amorphous InGaZnO4 quenched at 3 K/ps, O atom (bonded to 1 In, 1 Ga and 1 Zn; 3.97 Å from the defect) at interstitial H (charge +1; as a hydroxyl; nearest metals Zn at 2.3 Å, Ga at 2.4 Å, Zn at 2.4 Å, In at 2.6 Å and Zn at 2.7 Å) by HSE06 on r²SCAN geometries (remark: such values missed their lab check; a learned potential made the glass) -> quadrupole coupling C_Q of ¹⁷O 3.62 MHz